Simulation summary

crystal	case	functional	remark	log10 of the forward rate constant (s⁻¹) at 25 °C, starting from the adsorbed reactant	log10 of the forward rate constant (s⁻¹) at 250 °C, starting from the adsorbed reactant	log10 of the forward rate constant (s⁻¹) at 600 °C, starting from the adsorbed reactant
α-quartz SiO₂(0001) with a geminal silanol density of 9.7 nm⁻²	etch step (*O)2SiF2 + HF(g) + MeOH(g) → (*O)SiF3 + *OH + CH3OH(g) (HF breaking the Si-O back bond, with MeOH as the proton's relay), cell area 1.44 nm²	transition-state theory on HSE06-D3(BJ)//r2SCAN+rVV10	r2SCAN+rVV10 missed its lab check on barriers; a higher saddle may lie on the way; a lower path may exist	-18.3	-5.6	1.1